Calculated properties

HSE03 run on ordered Hf0.25Zr0.25Ti0.5O2 (space group Imm2), (100)-oriented surface, d_slab = 10.1 Å finished: computed smallest direct gap = 2.997 eV
RPBE run on ordered Cd0.5Zn0.5Al1.5Ga0.5O4 (space group P-1) (remark: doubtful: it includes the strain energy of another functional's geometry) finished: formation energy = -1.95 eV/atom
PBEsol run on Ta3GeSi5, slab cut parallel to the (001) plane, ~13 Å slab cut parallel to {0001} of the hexagonal parent structure, with Ga occupying the outermost Si sites finished: density of states within about 0.2 eV of the Fermi level = 0.480 states/eV per atom
SevenNet-0 (machine-learned potential) run on Si2Sb3AsO14 (space group P3) finished: formation energy = -1.53 eV/atom
LDA run on half-Heusler NiMnSb (space group F-43m), (110) surface, 4.1 Å film finished: work function = 4.40 eV
MACE-MPA-0 (machine-learned potential) run on AlB2-type NbB2 (space group P6/mmm), neutral interstitial N atom, 24-atom host supercell, Nb-rich regime finished: formation energy = 3.29 eV
PBE run on Rb2LiFeF6 (space group P-3m1) finished: lowest optical phonon at the zone centre (negative if imaginary) = 17.52 cm⁻¹
HSE06@PBE run on ordered Si0.5Sn0.5 (space group Amm2) (remark: doubtful: the step to a band edge, which was taken from another method's bands, may not hold here) finished: computed band gap = 0.79 eV
PBEsol run on ordered Ta0.5Nb0.5Co3 (space group P-6m2), neutral vacancy on the Co sublattice (site 2 of 2), supercell size: 24 atoms finished: density of states within about 0.4 eV of the Fermi level = 1.137 states/eV per atom
PBE run on LiFeP (space group P4/nmm), Ni on the Fe site, substituted fraction x = 1/8 finished: density of states within about 0.4 eV of the Fermi level = 0.377 states/eV per atom
PBEsol run on BCT-ZnO, (100)-oriented surface, d_slab = 11.0 Å finished: surface energy = 0.68 J/m2
LDA run on ordered Mg0.75Zn0.25O (space group R-3m) finished: computed widest gap near the Fermi level = 3.564 eV, computed gap between filled and empty levels = 3.564 eV
PBE+D3(BJ) run on AlPN2, Ge substituting for Al in a sheet, 25% Ge (remark: doubtful) finished: work function = 4.37 eV
PBEsol run on LiCoAs (space group P4/nmm), (100)-oriented surface, d_slab = 9.4 Å finished: density of states within about 0.2 eV of the Fermi level = 0.685 states/eV per atom
LDA run on LaPdGa3 (space group I-4m2) finished: lattice constant a = 4.227 Å, lattice constant c = 10.47 Å, density = 8.068 g/cm³, mean distance to the nearest neighbour = 2.647 Å, shortest distance between two atoms = 2.477 Å
PBEsol run on TaW3Se8 (space group Pmm2), neutral Se vacancy (site 4 of 4), 24-atom cell, from the pure elements (remark: doubtful: it includes the strain energy of another functional's geometry) finished: formation energy = 3.32 eV